Calculated properties

β-Si3N4(0001) with 6.0 NH2 and 6.0 NH per nm², band of the C-H stretch of CH3 bonded to N (mixed with the antisymmetric C-H stretch of CH3 bonded to N; the higher in wavenumber of 2 such; 2 modes per cell) at the reacting site before the step N-Hf(NH2)(NMe2)2* + NH3 → N-Hf(NH2)2(NMe2)* + HNMe2 (earlier: Hf(NMe2)4 binds at N-H and loses NMe2 as HNMe2, then NH3 replaces the grafted group's NMe2 with NH2, releasing HNMe2), 1.5 nm² cell
functional: r2SCAN+rVV10
mean internuclear distance r of the bonds taking part in the stretch: 1.093 angstrom
longitudinal interatomic force constant (Cartesian IFC) of the bond: 29.4 eV/Å²
contribution of the assigned motion to the band: 76 %

InGaZnO4 (amorphous, surface OH: 6.9 nm⁻²), band of the O-H stretch of OH bonded to Ga and In (one mode per cell) at the reacting site after the step O-HfCl3* + H2O → O-HfCl2(OH)* + HCl (earlier: HfCl4 binds at O-H and loses Cl as HCl), slab model with a cell area of 1.2 nm²
functional: rev-vdW-DF2
remark: one small patch, and a learned potential made the glass; other bonds also changed, which the equation doesn't show; the product may have lower forms
mean internuclear distance r of the bonds taking part in the stretch: 0.978 angstrom

α-cristobalite SiO2(101) surface with 4.9 single silanol groups per nm², band of the O-H stretch of weakly hydrogen-bonded OH bonded to Si (the lower in wavenumber of 2 such; one mode per cell) at the reacting site before the step O-SiMe3* + ZrCl4 → O-ZrCl3* + SiMe3Cl (earlier: SiMe3(NMe2) binds at O-H and loses NMe2 as HNMe2), slab model with a cell area of 1.6 nm²
functional: PBEsol
mean internuclear distance r of the bonds taking part in the stretch: 0.984 angstrom

uncovered (0001) face of ruthenium, band of the antisymmetric C-H stretch of CH3 bonded to N (2 modes per cell) at the reacting site before the step NMe2* → NMe* + CH3* (earlier: NMe2 is adsorbed alone), slab model with a cell area of 1.0 nm²
functional: r2SCAN+rVV10
mean internuclear distance r of the bonds taking part in the stretch: 1.098 angstrom
longitudinal interatomic force constant (Cartesian IFC) of the bond: 28.5 eV/Å²